Crystal; Symmetry; Method; Remark; ω_max(Γ) [cm⁻¹]
orthorhombic barium perrhenate; Fddd, #70; r2SCAN; without LO-TO splitting; 1010
CaBiAlTiO6; Pc; r²SCANh; without LO-TO splitting; 782